Computed values

* slab model of the orthorhombic Pca21 Hf0.5Zr0.5O2 (011) surface (free-standing, 5 cation layers), adsorbate-free, polar along c, Hf and Zr ordered in alternate layers: r²SCAN on r²SCAN+rVV10 geometries (remark: not checked against measurements) energy of the uncleaved crystal above the bulk monoclinic phase (space group P21/c) 54.6 meV per cation
* polar o-HfO2 (110) (bulk Pmn2_1, free-standing slab, 5 cation layers), indexed using lattice constants 3.4 × 5.1 × 3.8 Å, uncoated, variable-cell relaxation in plane, as-cut area basis: r²SCAN on r²SCAN+rVV10 geometries (remark: not checked against measurements) energy of the uncleaved crystal above the bulk monoclinic phase (space group P21/c) 125.0 meV per cation
* a free-standing (110) film of 3 cation layers cut from polar orthorhombic (Pca21) ZrO2, polar axis c, bare: r²SCAN on r²SCAN+rVV10 geometries (remark: not checked against measurements) energy of the uncleaved crystal above the bulk monoclinic phase (space group P21/c) 50.0 meV per cation